Simulation summary

- HgSn$_{4}$S$_{5}$ in R$\bar{3}$m, #166: HSE06 calculated bandgap energy 0.2 eV
- Ti3Ir2PdGaAl2 in Amm2: GAM (remark: doubtful: it relaxed to a cell whose proportions differ from the given one's by over 8%) average volume per atom 15 Å3/atom
- MgLa2 in I4/mmm: HSE06 density of states N(E) averaged over approximately E$_{F}$ ± 0.2 eV 0.984 states/eV per atom, Fermi velocity averaged over the Fermi surface 3.394 10⁵ m/s
- Ta$_{4}$RuCo in I422, #97: HSE06 C$_{33}$ 401.9 GPa, C$_{44}$ 61.50 GPa, VRH Poisson's ratio 0.376, polycrystalline longitudinal sound velocity 4.636 km s⁻¹, polycrystalline transverse sound velocity 2.069 km s⁻¹, Debye temperature derived from elastic moduli 275.1 K
- GaSbO3 in R3m, at 1.5 GPa: PBEsol minimum optical phonon frequency ω$_{min}$ at the Γ point (imaginary modes negative) 174.0 cm-1, orientationally averaged electronic relative permittivity ε$_{r}$,∞ 5.345, n$_{∞}$ (orientational average) 2.312, optical anisotropy Δn (n$_{e}$ − n$_{o}$) -0.121
- La$_{2}$PtGe$_{3}$ in Imm2, #44: PBEsol average volume per atom 23 Å3/atom
- Sn$_{2}$Ge$_{3}$Se$_{2}$TeS$_{2}$ in Cm, #8: PET-OMat-S (machine-learned potential) (remark: doubtful: the cell and its end members may not have kept one structure) ΔE$_{mix}$ vs. Cm Sn$_{2}$Ge$_{3}$Se$_{2}$Te$_{3}$ and Cm Sn$_{2}$Ge$_{3}$Se$_{2}$S$_{3}$ 4.171 meV/atom
- InSbSeTe$_{2}$ in C2/m, #12: r2SCAN+D3(BJ) minimum optical phonon frequency ω$_{min}$ at the Γ point (imaginary modes negative) 39.66 cm-1
- In3Ga2AlP6 in P3m1: HSE06 calculated bandgap energy 1.4 eV
- SrLa$_{2}$SnO$_{6}$ in R3, #146: PBEsol C$_{33}$ 103.8 GPa, C$_{44}$ 46.58 GPa, VRH Poisson's ratio 0.315, polycrystalline longitudinal sound velocity 5.135 km s⁻¹, polycrystalline transverse sound velocity 2.668 km s⁻¹, Debye temperature derived from elastic moduli 356.3 K
- TiMoSi$_{4}$C$_{6}$ in Pmm2, #25: r2SCAN formation energy -0.1 eV atom⁻¹
- ReNi2 in Cmcm: LDA formation energy -0.1 eV atom⁻¹
- Ac4N2TeSeI2 in Cm, no. 8: mBEEF (remark: doubtful: it includes the strain energy of another functional's geometry) formation energy -1.8 eV atom⁻¹
- BAlAs$_{2}$ in Pmm2, #25: PBEsol average volume per atom 18 Å3/atom
- MgScSi$_{2}$ in P4/mmm, #123: PBEsol (remark: without LO-TO splitting) highest-frequency Γ mode without LO–TO splitting 327 cm-1
- NbSi2C3 in P3m1: optB88-vdW density of states N(E) averaged over approximately E$_{F}$ ± 0.2 eV 0.510 states/eV per atom